{"compound": "AgIn₂SbO₆", "space_group": "R3, no. 146", "method": "DFT (r2SCAN)", "volume [Å³ per atom]": 13}